{"formula": "orthorhombic BaCaAu₂Si₂", "sg": "No. 25", "xc": "PET-OMAD-S (machine-learned potential)", "volume per atom [A^3/atom]": 24.0}
{"formula": "tetragonal Ga₄AlPAs₄", "sg": "No. 119", "xc": "GFN1-xTB (tight binding)", "volume per atom [A^3/atom]": 23.2}
{"formula": "orthorhombic GaB₅As₆", "sg": "No. 25", "case": "-2% uniaxial strain parallel to [001]", "xc": "MACE-MPA-0 (machine-learned potential)", "volume per atom [A^3/atom]": 15.0}
{"formula": "RuIrNiSi6", "sg": "I4mm", "case": "at 4.5 GPa", "xc": "PET-MAD-S 1.6 (machine-learned potential)", "volume per atom [A^3/atom]": 14.0}
{"formula": "CsMgF3", "sg": "Pm-3m", "case": "+2.4% biaxial strain in the (001) plane", "xc": "PET-MAD-S 1.6 (machine-learned potential)", "volume per atom [A^3/atom]": 15.1}
{"formula": "hexagonal ZrTiGe₂", "sg": "No. 187", "case": "initial space group P6̄m2", "xc": "PET-OMAD-S (machine-learned potential)", "volume per atom [A^3/atom]": 18.4}
{"formula": "cubic TiGe", "sg": "No. 225", "xc": "DFT (PBE)", "volume per atom [A^3/atom]": 17.5}
{"formula": "monoclinic La₄Y₂O₉", "sg": "No. 12", "case": "P = 10 GPa", "xc": "DFT (PBE)", "volume per atom [A^3/atom]": 14.7}